Calculated properties

We ran RPBE on rescaled r²SCAN geometries on a free-standing 0.48 nm diameter [110] nanowire of OsSi (Pm-3m) (6 atoms per repeat, as Os3Si3) (remark: this method missed its lab check on elements' work functions; partly reconstructed from the ideal cut; counted from a Fermi level inside its gap) and found that its Φ is 4.43 eV. When an unsupported 0.73-nm-thick nanosheet with (100) faces, made of PtAl (P2_13) (6 atomic layers, both surfaces ending in Al/Pt, truncated 0.92 Å above the next Al/Pt layer, ordered top-side H adsorbate layer, 4.2 × 10¹⁴ atoms/cm²) is calculated with PBEsol on rescaled r²SCAN geometries (remark: this method missed its lab check on elements' work functions), the average work function of the top and bottom surfaces is 4.79 eV.